Computed values

According to DFT-r2SCAN, orthorhombic Zr5Si2Sb2(100) surface in Cmce, no. 64 has a WF of 4.63 eV.
According to r2SCAN+U, monoclinic Cu2CoSiO5 in P21, no. 4 has a cell volume per atom of 11.0 Å3/atom.
According to DFT-r2SCAN, triclinic Cu2Fe3S10 in P1, no. 1 (remark: the magnetic order is undecided) has a maximum on-site magnetic moment of 0.35 μB, a saturation magnetic polarisation Js of 0.05 T, a modulus of the electron spin polarization P(EF) of 33 % and an energy gain of the FM state over the most stable alternative spin configuration of 0.0 meV per magnetic atom.
At the HSEsol level, monoclinic ordered In0.25Al0.75Te in Cm, no. 8 (remark: without LO-TO splitting) shows a top zone-centre optical mode of 440 cm-1.
According to strained cells' stresses (r2SCAN+rVV10), tetragonal ordered AlSb0.5P0.5 in I-42d, no. 122 has a longitudinal elastic constant cl (input to AMSET) of 127 GPa.
According to DFT-r2SCAN, tetragonal ordered Ga0.5Al0.5Sb in P-4m2, no. 115 has a formation energy per atom of -0.25 eV per atom.
According to Boltzmann equation in r2SCAN, hexagonal elpasolite Cs2NaGaF6 has a r2SCAN coherence fraction κC/(κP + κC) at room temperature of 16.85 %, an anisotropy factor κ_lat(max)/κ_lat(min) at room temperature from the BTE with the r2SCAN meta-GGA of 1.11, a lowest principal lattice thermal conductivity at room temperature from the phonon Boltzmann equation with r2SCAN force constants of 1.12 W m-1 K-1, a mode-averaged phonon linewidth normalized by frequency at room temperature with the r2SCAN meta-GGA of 4.6 % and an average κL at room temperature (BTE, r2SCAN) of 1.20 W m-1 K-1.
At the r2SCAN, quasi-harmonic to first order level, orthorhombic Ca2PrSi4 in Immm, no. 71 shows a mean linear thermal expansion coefficient at room temperature from r2SCAN of 13.4 ×10⁻⁶ K⁻¹, a mean αL (r²SCAN, 300–1000 K) of 14.37 ×10⁻⁶ K⁻¹, a r2SCAN Grüneisen parameter γ at room temperature of 1.59 and a thermal pressure coefficient αK_T at room temperature calculated with r²SCAN of 2.70 MPa/K.
At the DFT-HSE06 level, orthorhombic HgZr2O5 in Cmcm, no. 63 shows a computed minimum direct band gap of 3.53 eV, a computed band gap in the presence of spin-orbit coupling of 3.49 eV, a crystal density of 6.48 g/cc and a formation energy ΔEcp relative to the most competing phases of 101 meV per atom.
According to DFT-r2SCAN, cubic Ti3VN4 in Pm-3m, no. 221 has a cell volume per atom of 9.4 Å3/atom.
At the r2SCAN+U level, monoclinic KNi3(PO4)(P2O7) in P21/c, no. 14 (remark: the magnetic order is undecided) shows a net magnetic moment μ of 0.00 Bohr magnetons per atom.
According to r2SCAN+U, from the elastic constants, CuV2O6 in P-1 has a polycrystalline longitudinal sound velocity of 4.41 km s⁻¹, a polycrystalline shear wave velocity vs of 2.68 km s⁻¹ and a ΘD (elastic) of 350 K.
At the DFT-r2SCAN level, orthorhombic Co5Ga6 in Immm, no. 71 shows a net magnetic moment μ of 0.00 Bohr magnetons per atom.
At the DFT-r2SCAN level, tetragonal Li6TaNbTe8(001) surface in P-4m2, no. 115 shows a surface energy of 0.19 J m-2.
At the r2SCAN, from the optical spectrum level, hexagonal NaRh6As4 in P-6m2, no. 187 shows a plasma frequency ωp of the free electrons of 2.87 eV.
According to DFT-r2SCAN, orthorhombic MgZn2Se3 in Cmc21, no. 36 has an incompressibility of 59 GPa.
At the DFT-r2SCAN level, D024 TiPt3 in P63/mmc shows a ratio of the second-largest to the largest principal plasma energy of 0.79, a solar absorption efficiency of a flat surface of 39 %, a visible light transmission (VLT) at 10 nm film thickness of 9 %, a Q_LSP (−ε′/ε″) at 633 nm of 0.00, a power reflection coefficient at 633 nm of 60 % and a polarised reflectance contrast ΔR at 633 nm of 0 points.
At the DFT-r2SCAN level, rhombohedral Sc2Ni3Be(0001) surface in R-3m, no. 166 (non-spin-polarized) shows a surface energy of 1.87 J m-2.
At the DFT-r2SCAN level, orthorhombic Ti2FeRu2Rh3B2 in Pbam, no. 55 (remark: the magnetic order is undecided) shows a net magnetic moment μ of 0.45 Bohr magnetons per atom. Experimentally, Ti2FeRu2Rh3B2 (P4/mbm) has a saturation moment per atom of 0.22 μB (5 K, at 7 T).
At the DFT-r2SCAN level, SmPdZn in P-62m shows a crystal density of 8.83 g/cc, a formation energy ΔEcp relative to the most competing phases of 9 meV per atom and a density of states at the Fermi level of 0.66 per eV per atom.
According to r2SCAN+rVV10, monoclinic Al2Si2O7 in C2/c, no. 15 has a shear modulus G of 88 GPa and a Young's modulus of 221 GPa.
At the a photodiode's simulation (drift-diffusion, with HSE06's gap and AMSET on r2SCAN's bands) level, orthorhombic PbBiO2I (lead bismuth oxyiodide) in Cmcm, no. 63 shows a PD bandwidth of 3.98 GHz, a bandwidth-efficiency product of 0.221 GHz and a saturation current density J_sat of 3024.5 A/cm².
According to r2SCAN, with independent particles, tetragonal HoFe2B2 in I4/mmm, no. 139 has an extinction coefficient κ of the film at a wavelength of 365 nm of 2.40 and a Re(ñ) of the film at 365 nm of 2.54.
According to r2SCAN+rVV10, with independent particles, hexagonal MnAl3 in P63/mmc, no. 194 has an extinction coefficient κ of the film at a wavelength of 365 nm of 3.53 and a Re(ñ) of the film at 365 nm of 2.53.